a-WO3, reaction W-O + H2S → W-SH + H-O of one molecule with one W-O bond, at one 1.7 Å bond picked for a low transition state, with the attacked W bonded to 4 O, and the leaving O to 1 W, at the transition state / r²SCAN+rVV10 (remark: a learned potential made the glass; other bonds change too; its cells are open ones, with large voids; the attacked bond doesn't fully break) / Bader charge of the attacked W 2.94 e / Bader charge of the leaving O -0.97 e / Bader charge of the molecule's S -0.29 e / Bader charge of the transferred H 0.46 e